Calculated properties

We ran PET-OMat-S (machine-learned potential) on ZrV2S [Cmcm] and found that its formation energy is -0.69 eV/atom.
When Y3SbO6 [R-3] is calculated with AM05 (remark: doubtful: it includes the strain energy of another functional's geometry), the formation energy is -2.88 eV/atom.
We ran hybrid DFT (HSE06) on SnTiS3Te [P3m1] (remark: doubtful: it includes the strain energy of another functional's geometry) and found that its formation energy is -0.71 eV/atom.
When YCo2Ga2 [I4/mmm] is calculated with hybrid DFT (HSE06) (remark: doubtful: it includes the strain energy of another functional's geometry), the formation energy is -0.24 eV/atom.
We ran DFT (r2SCAN) on ScPt2Au [P4/mmm] and found that its formation energy is -0.99 eV/atom.
When Mn3Si2 [R-3m] is calculated with DFT (PBEsol), the formation energy is -0.31 eV/atom.
We ran DFT (PBEsol) on wurtzite AlSb and found that its formation energy is -0.11 eV/atom. Measurements on AlSb (sphalerite, F-43m) find a formation enthalpy of -12.44 kcal/mol (298 K, extrapolated from 800 K with constant ΔCp, solid-electrolyte emf).
We ran DFT (r2SCAN) on Cs2TlScCl6 [P4/mmm] and found that its formation energy is -2.00 eV/atom.
When CoPdSi4 [P4/mmm] is calculated with DFT (r2SCAN), the formation energy is -0.31 eV/atom.
When HfRuRhIn [P-43m] is calculated with DFT (r2SCAN), the formation energy is -0.76 eV/atom.
When Hf2TaS4Se2 [Cm] is calculated with r2SCAN+D3(BJ) (remark: doubtful: it includes the strain energy of another functional's geometry), the formation energy is -1.53 eV/atom.
When Li2AuTaSe2S2 [Fmm2] is calculated with DFT-LDA (remark: doubtful: it includes the strain energy of another functional's geometry), the formation energy is -0.78 eV/atom.
When Ti2NbPt3 [Amm2] is calculated with BEEF-vdW (remark: doubtful: it includes the strain energy of another functional's geometry), the formation energy is -0.47 eV/atom.
We ran SCAN on ordered Al2Te1.5Se1.5 [Cm] (remark: doubtful: it includes the strain energy of another functional's geometry) and found that its formation energy is -0.75 eV/atom.
When WTiMoS6 [P3m1] is calculated with rVV10, the formation energy is -1.04 eV/atom.
When ordered Mg0.2Hg0.8S [P3m1] (P3m1 atomic arrangement with 20% mixed pairs) is calculated with r2SCAN-L (remark: doubtful: it includes the strain energy of another functional's geometry), the formation energy is -0.43 eV/atom.